1. Ir₂Nb₅Zr in #115: DFT (PBEsol) formation energy -0.44 eV per atom